W on Hf's site next to interstitial H in monoclinic HfO2 (P21/c) (charge 0, spin 1/2, about C1 symmetry, nucleus: Hf with 7 O at 2.04 to 2.25 Å, 3.31 Å from the atom with the most spin) was studied in DFT-HSE06, where its spin density integrated over the atom's Voronoi cell equals 0.001 electrons and its Nd↑ − Nd↓ in the atom's PAW sphere equals 0.001 electrons.
Within r2SCAN on HSE06 geometries, the Ag_Si defect in β-carborundum (3C polytype, charge -1, spin 1, about C3v symmetry, nucleus: C with 4 Si at 1.87 to 1.90 Å, 2.92 Å from the atom with the most spin, mean of 6 alike) is found to have a spin density integrated over the atom's Voronoi cell of 0.036 electrons.